Within r2SCAN with HSE06 band edges, a vacancy on the H sublattice in BaHI<sub>3</sub>O<sub>9</sub> (space group P2<sub>1</sub>/c) (remark: further charges may be stable) is found to have a N<sub>unpaired</sub> (q = +1) of 0.00, a N<sub>unpaired</sub> (q = 0) of 1 and a N<sub>unpaired</sub> (q = -1) of 0.00.
A Ba interstitial in Ti<sub>2</sub>BaF<sub>10</sub> (space group C2/c) was studied in r2SCAN with HSE06 band edges (remark: further charges may be stable), where its N<sub>unpaired</sub> (q = +2) equals 0.00 and its N<sub>unpaired</sub> (q = +1) equals 1.